Σ9 (552)/(1̄1̄2) [11̄0] asymmetric tilt boundary in an fcc iridium bicrystal by r²SCAN => nearest-neighbour Ir–Ir spacing (minimum) 2.44 angstrom